Simulation summary

r²SCAN predicts that BaPdF$_6$ (Fm$\bar{3}$m) (remark: without LO-TO splitting) has a highest Γ-point phonon frequency of 602 cm⁻¹.